Within HSE06, Sc2Ni (Fd-3m) (remark: doubtful: it includes the strain energy of another functional's geometry) is found to have a formation enthalpy of -0.4 eV per atom. Ni9Ga3BC2 (P-3m1, #164) was studied in PBEsol, where its formation enthalpy equals -0.2 eV per atom. A two-dimensional (2D) nanosheet of ScTaO4 (P2/m, #10) (1L) was studied in r2SCAN+D3(BJ), where its formation enthalpy equals -3.2 eV per atom. BaIn2Ga2 (I4/mmm, #139) was studied in r2SCAN+D3(BJ) (remark: doubtful: it includes the strain energy of another functional's geometry), where its formation enthalpy equals -0.5 eV per atom. Ta4CoIr3Ge4 (R3m, #160) was studied in PBEsol, where its formation enthalpy equals -0.3 eV per atom. SrMgAl3Si (P3m1) was studied in r²SCAN, where its formation enthalpy equals -0.2 eV per atom. SrCuInSe3 (P2_1/m, #11) was studied in r²SCAN, where its formation enthalpy equals -1.1 eV per atom. Ta6W5Al (Immm, #71) was studied in HSE06 (remark: doubtful: it includes the strain energy of another functional's geometry), where its formation enthalpy equals -0.1 eV per atom. YNiCuZn (R3m, #160) was studied in LDA (remark: doubtful: it includes the strain energy of another functional's geometry), where its formation enthalpy equals -0.3 eV per atom. 12R-Ba4ZrRu3O12 was studied in HSE06 (remark: doubtful: it includes the strain energy of another functional's geometry), where its formation enthalpy equals -2.3 eV per atom. Within PBEsol, ordered Zr0.5Ti0.5Ge0.5Si1.5 (C2, #5) is found to have a formation enthalpy of -0.6 eV per atom. Co4Fe4Pd3PtNi4 (C2/m, #12) was studied in PET-OMat-S (machine-learned potential), where its formation enthalpy equals 0.0 eV per atom. Ba4MgCuGe4O14 (P-4) was studied in vdW-DF2 (remark: doubtful: it includes the strain energy of another functional's geometry), where its formation enthalpy equals -2.4 eV per atom. Within HSE06, ordered TaW0.5Mo0.5 (P4/mmm, #123) (remark: doubtful: it includes the strain energy of another functional's geometry) is found to have a formation enthalpy of -0.2 eV per atom. InAl4AsSb2P2 (Imm2) was studied in r2SCAN+D3(BJ) (remark: doubtful: it includes the strain energy of another functional's geometry), where its formation enthalpy equals -0.4 eV per atom. MgBeSe2 (I-42d, #122) was studied in HSE06, where its formation enthalpy equals -1.1 eV per atom. Within MACE-MPA-0+D3(BJ) (machine-learned potential), KAg3ZrS4 (P-43m, #215) is found to have a formation enthalpy of -0.8 eV per atom. Within r2SCAN+D3(BJ)-ATM, YAgS2 (P3m1, #156) is found to have a formation enthalpy of -1.6 eV per atom. Ir5CuAl4 (P4/mmm, #123) was studied in SevenNet-0 (machine-learned potential), where its formation enthalpy equals -0.7 eV per atom. MgPtNiAl (F-43m) was studied in r2SCAN-L (remark: doubtful: it includes the strain energy of another functional's geometry), where its formation enthalpy equals -0.7 eV per atom. Nb2CrRu (P4/mmm) was studied in r²SCAN, where its formation enthalpy equals -0.2 eV per atom. monoclinic GdNbO4 was studied in r²SCAN, where its formation enthalpy equals -3.4 eV per atom. Within r²SCAN, In2BP3 (I-4m2, #119) is found to have a formation enthalpy of 0.0 eV per atom. Ca3Pt4Si2 (C2/m, #12) was studied in vdW-DF-cx (remark: doubtful: it includes the strain energy of another functional's geometry), where its formation enthalpy equals -0.9 eV per atom.